Computed values

YSc5As6 (space group C2/m) | r²SCAN | resistivity–mean free path product along the worst axis 58.9 ×10⁻¹⁶ Ω m²
monoclinic AuRhMg (space group #8) | r²SCAN | average volume per atom 15.8 Å^3/atom
Sc4Ru2RhSn (space group R-3m), 99Ru Mössbauer spectrum | r²SCAN | isomer shift (IS) at the Ru site relative to Ru metal -0.11 mm/s | signed quadrupole coupling constant (QCC) of Ru -0.15 mm/s | ruthenium electric field gradient (V<sub>zz</sub>) -1.96 ×10²¹ V/m² | EFG asymmetry parameter η at the Ru site 0.00
Ba2PrSbO6 (space group R-3) | r²SCAN | m<sub>h</sub>* (ab plane) 3.9 m0 | effective hole mass along the crystallographic c axis 3.9 m0
cubic GaMg<sub>6</sub>O<sub>8</sub> (space group #225) | r²SCAN | avg. Bader vol. (Mg) 4.5 Å^3 | avg. Bader vol. (Ga) 6.7 Å^3 | avg. Bader vol. (O) 14.3 Å^3
tetragonal MgScGe<sub>2</sub> (space group #123) | r²SCAN | ε<sub>2</sub>^inter(0.5 eV) 48 | ε<sub>2</sub>^inter(0.75 eV) 50 | ε<sub>2</sub>^inter(1 eV) 37 | ε<sub>2</sub>^inter(1.25 eV) 31 | ε<sub>2</sub>^inter(1.5 eV) 20 | ε<sub>2</sub>^inter(2 eV) 16
monoclinic V<sub>2</sub>NaO<sub>6</sub>H (space group #15) | r²SCAN | energy offset between the first and second valence bands 0.00 eV
Ti2ON (space group P4/mmm) | r²SCAN | avg. Bader vol. (Ti) 8.2 Å^3 | avg. Bader vol. (O) 10.1 Å^3 | avg. Bader vol. (N) 11.7 Å^3